With r²SCAN+U, we obtain for alpha-BaV2(P2O7)2 a saturation magnetic polarisation Js of 0.088 T.
With r²SCAN+U, we obtain for cubic Rb2KFeF6 a ⟨μ_spin(Fe)⟩ including induced moments of 5 Bohr magnetons.
Calculations on tetragonal CsPb2Br5 (I4/mcm, no. 140) with r²SCAN + spin-orbit coupling yield a valence-band spin splitting of 0.00 meV, a VB spin-splitting coefficient α of 0.00 eV Å, a SOC-induced conduction-band spin splitting of 0.00 meV and a conduction-band spin-splitting constant α of 0.00 eV Å.
With r²SCAN, we obtain for BaThF6 (P-1, no. 2) an average volume per atom of 16.2 Å^3/atom.
With r²SCAN, we obtain for ScZr2InB (P4/mmm) a shear modulus μ of 83.7 GPa, a Young's modulus of 199 GPa, a Poisson ratio (ν) of 0.19, a mass density of 5.81 g/cm3, a bulk modulus (K) of 107 GPa and a universal elastic anisotropy index of 0.16.
With r²SCAN, we obtain for Cs3In2F9 (P-3m1, no. 164) an In–F nearest-neighbor distance of 2.02 Å and a Cs–F nearest-neighbor distance of 3.04 Å.
With r²SCAN, we obtain for AgCdAsO4 (Fdd2, no. 43) a 4d orbital population per Ag atom (occupied states) of 9.9, a mean energy of the filled silver 4d states measured from the valence band edge of -1.58 eV, a 4d orbital population per Cd atom (occupied states) of 9.9, a mean energy of the filled cadmium 4d states measured from the valence band edge of -7.17 eV, a 4s orbital population per As atom (occupied states) of 0.5 and a mean energy of the filled arsenic 4s states measured from the valence band edge of -9.41 eV.
With r²SCAN, we obtain for Rb2YbP2O7 (C2/c, no. 15) a plasma frequency of 0.63 eV, a vF,rms of 1.52 ×10⁵ m/s, an interconnect figure of merit ρλ of 447 ×10⁻¹⁶ Ω m², a ħω_p,min of 0.62 eV, an ωp,max of 0.64 eV and a ρλ product along the best axis of 430 ×10⁻¹⁶ Ω m².